{"formula": "Pb2ZrTiO6", "sg": "Amm2", "case": "N substituting for O (next to 2 Zr), 16.7% N", "xc": "LDA", "computed maximum bandgap in the neighbourhood of the Fermi energy [eV]": 1.892, "computed energy separation between the highest filled and lowest empty states [eV]": 0.000}